First-principles data

According to r²SCAN+U, the (010) surface of LuWO4 in P2/c has an energy of adsorption of NH3 at a metal or metalloid ion site of -1.12 eV.